Mg2Zn3O5 (space group R-3m) / r²SCAN / mean lattice thermal conductivity at 300 K 8.521 W/(m K) / lattice thermal conductivity across the c axis at 300 K 9.591 W/(m K) / lattice thermal conductivity along the c axis at 300 K 6.380 W/(m K) / mean lattice thermal conductivity at 300 K with a single isotope of each element 8.708 W/(m K)
orthorhombic Ga$_3$PAs$_2$ (space group Imm2) / PET-MAD-S 1.6 (machine-learned potential) / mean lattice thermal conductivity at 300 K 31.92 W/(m K) / mean lattice thermal conductivity at 300 K with a single isotope of each element 32.60 W/(m K)